| compound | symmetry | case | functional | remark | result |
|---|---|---|---|---|---|
| P63mc CdS(11-20) on P42/mmc PtS(101) | - | - | r2SCAN+rVV10 with HSE06 band edges | - | VBO (CdS relative to PtS) -0.625 eV; CBO (CdS relative to PtS) 0.000141 eV |
| YO | R-3m | - | DFT-r2SCAN | - | calculated bandgap 0.0 eV |
| CaGeN2 | I-42d, no. 122 | - | G0W0 with spin-orbit coupling | - | calculated bandgap 4.3 eV |
| Ta(110) on TaN-ended Ta2N(10−11) (ε-Fe2N structure) | - | - | r2SCAN+rVV10 | - | W_sep 3.71 J/m2; work of adhesion (limited to the metal's work of cohesion) 3.71 J/m2; contact angle θ 72.7 deg; interfacial distance 1.75 Å |
| ruthenium dioxide (110)/zirconium monotelluride (11-20) stack, lattice match 3 | - | - | r2SCAN+rVV10 | - | W_sep 3.54 J/m2; shortest nearest-neighbor distance across the interface 1.93 Å; contact potential difference 1.82 eV |
| Fm-3m NaCl(100) on P4/nmm SrTiN2(001) | - | - | r2SCAN+rVV10 with HSE06 band edges | - | VBO (NaCl relative to SrTiN2) -3.11 eV; CBO (NaCl relative to SrTiN2) 1.66 eV |
| dititanium carbide (100)/ScNiSb (100) stack | - | - | r2SCAN+rVV10 | this method failed a lab check: work of separation | W_sep 2.31 J/m2 |
| In0.25Ga0.75As0.3125Sb0.6875/In0.125Al0.75Ga0.125As0.1875Sb0.8125 on InAs(001) | - | - | HSE06+SOC | - | CBO (In0.125Al0.75Ga0.125As0.1875Sb0.8125 relative to In0.25Ga0.75As0.3125Sb0.6875) 0.816 eV; VBO (In0.25Ga0.75As0.3125Sb0.6875 relative to In0.125Al0.75Ga0.125As0.1875Sb0.8125) 0.276 eV; calculated bandgap of In0.25Ga0.75As0.3125Sb0.6875 0.336 eV; calculated bandgap of In0.125Al0.75Ga0.125As0.1875Sb0.8125 1.43 eV |
| trigonal lanthanum oxide (0001)/lutetium phosphate (100) heterointerface | - | - | r2SCAN+rVV10 with HSE06 band edges | - | VBO (La2O3 relative to LuPO4) 1.41 eV; CBO (La2O3 relative to LuPO4) -1.60 eV |
| TiO2-terminated barium titanate (001) covered by copper (001) | - | - | r2SCAN+rVV10 with HSE06 band edges | - | Schottky barrier to the conduction band 0.00292 eV |
| praseodymium oxyiodide (001)/Ag2ZnSiS4 (010) heterointerface | - | - | r2SCAN+rVV10 with HSE06 band edges | 4f levels left out | VBO (PrOI relative to Ag2ZnSiS4) -0.236 eV; CBO (PrOI relative to Ag2ZnSiS4) 1.10 eV |
| iridium (110)/manganese arsenide (10-10) stack | - | - | r2SCAN+rVV10 | - | W_sep 3.77 J/m2; shortest nearest-neighbor distance across the interface 2.42 Å; contact potential difference -0.0279 eV |
| P63/mmc MoS2(0001) on Pnma SnSe(100) | - | - | r2SCAN+rVV10 with HSE06 band edges | - | VBO (MoS2 relative to SnSe) -0.741 eV; CBO (MoS2 relative to SnSe) -0.277 eV |
| P63mc AlN(11-20) on Pbca HfO2(011), fit 2 | - | - | r2SCAN+rVV10 | - | W_sep 2.15 J/m2; shortest nearest-neighbor distance across the interface 1.80 Å; dipole-induced potential shift at the interface 0.470 eV |
| CaCo2O4 | Pmmn, no. 59 | - | DFT-PBEsol | - | calculated minimum direct band gap 0.90 eV |
| magnesium oxide (100)/lithium peroxide (10-10) stack | - | - | r2SCAN+rVV10 | - | W_sep 0.924 J/m2; shortest nearest-neighbor distance across the interface 1.79 Å; dipole-induced potential shift at the interface 1.23 eV |
| C2/c Nb2O5(100) on Cm ScAl3N4(010) [wurtzite (11-20)] | - | - | r2SCAN+rVV10 | - | W_sep 2.67 J/m2; shortest nearest-neighbor distance across the interface 1.84 Å; dipole-induced potential shift at the interface 1.97 eV |
| technetium (0001) on cadmium chloride (0001) | - | - | r2SCAN+rVV10 with HSE06 band edges | this method failed a lab check: a barrier's change between two metals on one substrate | Schottky barrier to the conduction band 0.699 eV; Schottky barrier to the valence band 4.16 eV |
| AuSn (10-10)/barium stannate (100) stack, lattice match 3 | - | - | r2SCAN+rVV10 | this method failed a lab check: work of separation | W_sep 1.25 J/m2 |
| niobium pentoxide (110) covered by tungsten (110) | - | - | r2SCAN+rVV10 | - | interfacial distance 1.36 Å |
| In0.4375Ga0.5625As0.4375Sb0.5625/In0.1875Al0.8125As0.125Sb0.875 on InAs(001) | - | - | HSE06+SOC | - | CBO (In0.1875Al0.8125As0.125Sb0.875 relative to In0.4375Ga0.5625As0.4375Sb0.5625) 0.904 eV; VBO (In0.4375Ga0.5625As0.4375Sb0.5625 relative to In0.1875Al0.8125As0.125Sb0.875) 0.161 eV; calculated bandgap of In0.4375Ga0.5625As0.4375Sb0.5625 0.307 eV; calculated bandgap of In0.1875Al0.8125As0.125Sb0.875 1.37 eV |
| Pmmn Ag3Sn(100) on Fm-3m Li2S(111) | - | - | r2SCAN+rVV10 with HSE06 band edges | this method failed a lab check: a barrier's change between two metals on one substrate | Schottky barrier to the conduction band 2.48 eV; Schottky barrier to the valence band 1.84 eV |
| B2CoTa6 | P-62m, no. 189 | (11-21) slab, non-spin-polarized | DFT-r2SCAN | - | surface energy per unit area 2.7 J/m2 |
| ruthenium (0001) on potassium oxide (111) | - | - | r2SCAN+rVV10 with HSE06 band edges | this method failed a lab check: a barrier's change between two metals on one substrate | Schottky barrier to the conduction band 2.59 eV; Schottky barrier to the valence band 0.623 eV |
| magnesium chloride (0001)/yttrium orthovanadate (100) stack | - | - | r2SCAN+rVV10 | - | W_sep 0.251 J/m2; shortest nearest-neighbor distance across the interface 3.01 Å; dipole-induced potential shift at the interface -0.165 eV |
| ScPd3 (110)/AlGaN2 (100) [wurtzite (11-20)] stack, lattice match 2 | - | - | r2SCAN+rVV10 | this method failed a lab check: work of separation | W_sep 2.37 J/m2 |
| AlC2W2Zr | P63/mmc, no. 194 | - | DFT-r2SCAN | - | theoretical density 10.80 g/cm³; energy relative to competing phases 88 meV/atom; cohesion energy 7.10 eV/atom; DOS at the Fermi level 0.54 per eV per atom |
| ReSiZr | P-62m, no. 189 | - | DFT-r2SCAN | - | magnetic moment per atom 0.0 μ_B/atom |
| lithium fluoride (100)/zinc telluride (110) heterointerface, lattice match 2 | - | - | r2SCAN+rVV10 with HSE06 band edges | - | VBO (LiF relative to ZnTe) -4.16 eV; CBO (LiF relative to ZnTe) 5.66 eV |
| Fm-3m Pt(100) on F-43m ZrCoBi(100) | - | - | r2SCAN+rVV10 with HSE06 band edges | this method failed a lab check: a barrier's change between two metals on one substrate | Schottky barrier to the conduction band 0.488 eV; Schottky barrier to the valence band 0.808 eV |
| P63/mmc Re(0001) on P63/mmc Co(0001) | - | - | r2SCAN+rVV10 | - | W_sep 4.86 J/m2; shortest nearest-neighbor distance across the interface 2.44 Å; contact potential difference -0.225 eV |
| titanium (0001) on lanthanum indate (110) | - | - | r2SCAN+rVV10 with HSE06 band edges | this method failed a lab check: a barrier's change between two metals on one substrate | Schottky barrier to the conduction band 1.06 eV; Schottky barrier to the valence band 3.29 eV |